crystal, case, functional, remark, nuclear quadrupole coupling constant C_Q of ⁶⁷Zn [MHz]
low-density amorphous structure of InGaZnO4 at 5.53 grams per cubic centimetre, "Zn atom (bonded to 4 O; 3.14 Å from the defect) at an O vacancy holding one H (charge -1; as H on metal; the missing O was bonded to 2 In and 1 Ga; nearest metals In at 1.9 Å, Ga at 1.9 Å, In at 2.1 Å, Zn at 3.9 Å and Zn at 3.9 Å)", LAK on r²SCAN geometries, "such values missed their lab check; a learned potential made the glass; metals trap two of the electrons, and in HSE06 such forms are almost never as stable as charge +1; the sign means little, as η is near 1", 22.6